{"compound": "Al6Pb5", "space_group": "R-3c", "method": "r2SCAN+rVV10", "enthalpy of formation [eV per atom]": 0.31}
{"compound": "tetragonal CsK₂AsO₄", "space_group": "#121", "system": "at p = 10 GPa", "method": "HSE06", "calculated band gap [eV]": 6.13}